DFT results

| Formula | System | Theory | Minimum Er–C interatomic distance in charge state -1 [Å] | Er displacement from the ideal lattice site, charge state -1 [Å] |
|---|---|---|---|---|
| diamond (C) | Er at a substitutional site | HSE | 1.94 | 0.10 |